DFT results

[r²SCAN] Nd₂InTl [P4/mmm]: total magnetic moment per atom = 1.87 μB per atom
[HSE06+D3] GeSeS [P2₁/c], (2+2) SL: D_calc = 3.701 g/cm³, avg. NN distance rNN = 2.267 angstrom, cell length a = 13.06 angstrom, unit-cell parameter b = 8.355 angstrom, c lattice constant = 6.204 angstrom, conventional-cell β = 103.1 deg [experiment: GeSeS (β): density = 3.6 g/cm³ (phase obtained by shock compression)]